Computed values

Crystal & Space group & System & Method & Remark & Result \\
\hline
LiRuIn₂ & Fm3̄m, No. 225 & - & GGA-PBEsol & - & density of states within about 0.2 eV of the Fermi energy 0.493 states/eV per atom; ⟨vF⟩ 6.457 10⁵ m/s \\
TiNbAl₄(010) & Amm2, No. 38 & slab thickness = 7.8 Å & GGA-PBEsol & - & density of states within about 0.2 eV of the Fermi energy 0.700 states/eV per atom \\
fcc metallic silver(001) & - & slab thickness = 8.1 Å & SCC-DFTB (tight binding) & - & density of states within about 0.2 eV of the Fermi energy 0.280 states/eV per atom \\
Ni₂AsBi(112̄0) & P6̄m2, No. 187 & slab thickness = 5.7 Å & GGA-PBE & - & density of states within about 0.2 eV of the Fermi energy 0.762 states/eV per atom \\
TiPtGe2 & Pmn21 & (100) surface, 5.5 Å film & r²SCAN & - & density of states within about 0.2 eV of the Fermi energy 0.546 states/eV per atom \\
TaSe2 & P63/mmc & sheet, 1 layer & optB88-vdW & - & density of states within about 0.2 eV of the Fermi energy 0.827 states/eV per atom \\
orthorhombic Cu2GeSe3 & Imm2 & (010) surface, 17.8 Å film & GGA-PBE & doubtful & density of states within about 0.2 eV of the Fermi energy 0.155 states/eV per atom \\
titanium monosilicide (TiSi) & - & (100) surface slab, with a thickness of about 7 Å & PW91 & - & density of states within about 0.2 eV of the Fermi energy 0.719 states/eV per atom \\